DFT results

| Compound | System | Theory | Remark | Nuclear quadrupole coupling constant C_Q of ¹⁷O [MHz] |
|---|---|---|---|---|
| InGaZnO$_{4}$ in a low-density amorphous state at 5.24 g/cm³ | O atom (bonded to 2 In and 2 Zn at 2.02 to 2.23 Å), defect-free, quenched sample 4 | HSE06 on r²SCAN geometries | such values missed their lab check; a learned potential made the glass | 1.64 |